* C vacancy near the interface of SiO2 on 4H-SiC(11-20), 0.8 Å into the 4H-SiC from interface 2, at a site bonded to 1 O + 3 Si: r2SCAN meta-GGA (remark: one site in one model; the defect moves or rebonds away from this site; includes a wider rearrangement of the stack; the same calculation in HSE06 missed its lab check) +2/0 trap level above the valence band edge of 4H-SiC 1.77 eV